| formula | space group | method | remark | average distance from the Sb site to the atoms in its nearest-neighbour shell [Å] |
|---|---|---|---|---|
| RuCoSb2 | P21/m | r²SCAN | - | 2.703 |
| Ga2SbNAs2 | P3m1 | r²SCAN | doubtful: the result may have an error that comes from the set-up or the analysis | 2.995 |
| Bi2Sb2Te3S3 | Pm | HSE06+D3 | - | 2.867 |
| Sb7O5F11 | C2 | PBEsol | - | 2.383 |
| GdSbSO2 | Cm | PBEsol | - | 2.228 |
| Sb3AlN2As2 | P3m1 | r²SCAN | doubtful: the result may have an error that comes from the set-up or the analysis | 2.553 |
| NiFeZr4Sb2 | Pm | r²SCAN | - | 2.841 |
| Mg2Sr3Sb4 | C2/m | r²SCAN | - | 2.880 |
| BaSb3 | P21/c | r²SCAN | - | 2.852 |
| C6H14Cl4CoSb2 | P21/c | r²SCAN+D3(BJ) | - | 1.669 |